* NbSe5 [C2/m]: r²SCAN, from the optical spectrum plasma frequency of the Drude term 3.65 eV
* orthorhombic Cu2GeTeSe2 [No. 36]: HSE06 birefringence at 248 nm from the HSE06 band structure 0.183, 248 nm refractive index calculated with the HSE06 hybrid functional 2.64
* monoclinic SnMg3Cs2P4 [No. 8]: r²SCAN ΔHf -0.66 eV atom⁻¹
* monoclinic Pt6Si5(102) slab [No. 11]: r²SCAN electron work function 4.95 eV
* hexagonal Al2ScB6(11-21) slab [No. 191]: r²SCAN specific surface energy 1.86 J m⁻²
* Zr6MnZn5 [Immm]: r²SCAN bandwidth of hyperbolic dispersion 0.00 eV, chroma 2, lightness in CIE L*a*b* colour space 78.8, CIE a* -1, b* value 2, smallest eigenvalue of the plasma frequency tensor 2.00 eV
* MgNi4O8 [R-3m]: r²SCAN+U (remark: without scattering by spins) lattice thermal conductivity along the a axis at 600 K from the Boltzmann transport equation with r2SCAN+U 19.37 W m-1 K-1, r2SCAN+U phonon thermal conductivity in the b direction at 600 K from the Boltzmann transport equation 19.37 W m-1 K-1, κL along c at 600 K (r2SCAN+U, phonon BTE) 4.16 W m-1 K-1, largest principal value of the r2SCAN+U BTE lattice thermal conductivity tensor at 600 K 19.37 W m-1 K-1, average lattice thermal conductivity of the isotopically pure crystal at 600 K (BTE, r2SCAN+U) 14.55 W m-1 K-1
* tetragonal HfMgN2 [No. 141]: r²SCAN (remark: without LO-TO splitting) ω_max(Γ) 577 cm-1